First-principles data

1. adsorption structure of NF$_3$ on bare, non-hydroxylated α-Al$_2$O$_3$(0001), adsorbed without dissociation, 0.73/nm²: r2SCAN+rVV10 (remark: at best metastable, as a reacted form is lower in r2SCAN+rVV10) shortest bond from adsorbate N to surface Al 2.15 Å, largest change in F-N bond length on adsorption -0.021 Å
2. HfCp(NMe2)3 adsorbed on bare NiAl(110), adsorbed without dissociation, 1.08/nm²: rev-vdW-DF2 shortest bond from adsorbate N to surface Al 2.11 Å